DFT results

r2SCAN meta-GGA run on rhombohedral Be2Cd2HgSe5 (space group R3m, no. 160), on the lattice of Cd2HgBe2S5 (remark: without LO-TO splitting) finished: highest Γ-point phonon frequency = 610 cm^-1